Computed values

| formula | symmetry | case | functional | remark | result |
|---|---|---|---|---|---|
| gas-phase dissociation MnCp(CO)2(PH3) → MnCp(CO)2 + PH3 | - | - | PBE0-D3(BJ)//ωB97X-D3(BJ) | not checked against measurements; the double hybrid and the other functionals disagree; a ground state's spin is unsure | D_0 1.46 eV |
| initially bare W(110), after adsorbing 7.1 I per nm² | - | reaction HI(g) → I(surface) + 1/2 H2(g), 0.85 nm² cell | rev-vdW-DF2//r2SCAN+rVV10 | r2SCAN+rVV10 missed its lab check | mean reaction energy between zero coverage and this coverage -2.10 eV |
| amorphous InZnO_x (In/Zn = 1/1) | - | O atom (bonded to 1 In and 2 Zn; 3.20 Å from the defect) at interstitial H (charge -1; as H on metal; nearest metals Zn at 1.6 Å, Zn at 1.7 Å, In at 3.3 Å, Zn at 3.5 Å and In at 3.6 Å) | DFT (r2SCAN) | such values missed their lab check; a learned potential made the glass; usually not the lowest form at this charge | electric quadrupole coupling constant C_Q of the O-17 nucleus 5.08 MHz; ηQ 0.46 |
| zinc-blende InP | F-43m | P on In's site next to P on In's site, in its lowest form at each charge | hybrid DFT (HSE06) | - | lowest principal elastic dipole moment at charge 0 (positive sign: defect expands the lattice) -20.3 eV; P2 (q = 0), elastic dipole tensor eigenvalue with P1 ≤ P2 ≤ P3 (positive for expansion) -11.3 eV; highest principal component of the elastic dipole tensor, P_max (charge state 0, positive for expansion of the host) -0.8 eV |
| zincite (zinc oxide) | - | Ag_{Zn}-V_{Zn}, charge -2, spin 1/2, about Cs symmetry, nucleus: Zn with 4 O at 1.89 to 1.99 Å, 3.19 Å from the atom with the most spin, mean of 2 alike | DD-PBE0 on HSE06 geometries | the isotropic part lacks core polarization | isotropic hyperfine coupling constant of ⁶⁷Zn -7.28 MHz; axial hyperfine parameter b(⁶⁷Zn) (where A∥ = a + 2b) -0.83 MHz |
| Al(CH3)2Cl(ad) → Al(CH3)2(ad) + Cl(ad) on Al/Ir-terminated IrAl(110) precovered with CH2CHCH2 at 2.9 × 10¹⁴ cm⁻² | - | supercell area of 1.02 nm² | rev-vdW-DF2 | the layer rearranges into a higher form than its reference, and a lower one may exist | Al-Cl bond length in the transition state (breaking bond) 2.76 Å; TS imaginary mode frequency with a frozen slab (absolute value) 74 1/cm; q_ads(TS), net Bader charge 0.24 e; ZPE correction to Ea,fwd -0.02 eV |
| the gas-phase ligand exchange Ti(CH3)2Cp2 + AlH3 → TiH(CH3)2Cp + AlH2Cp | - | - | r2SCAN-D4//ωB97X-D3(BJ) | not checked against measurements | ΔH of reaction at 298 K 80.0 kJ mol⁻¹ |
| amorphous 1:2:1 indium-gallium-zinc oxide | - | O atom (bonded to 1 In, 2 Ga and 1 Zn; 4.00 Å from the defect) at interstitial H (charge -1; as a hydroxyl; nearest metals Zn at 2.3 Å, Ga at 2.6 Å, In at 2.7 Å, In at 2.7 Å and In at 2.8 Å) | DFT (r2SCAN) | such values missed their lab check; a learned potential made the glass; metals trap two of the electrons, and in HSE06 such forms are almost never as stable as charge +1; includes a lasting rearrangement of the glass | electric quadrupole coupling constant C_Q of the O-17 nucleus -2.57 MHz; ηQ 0.49 |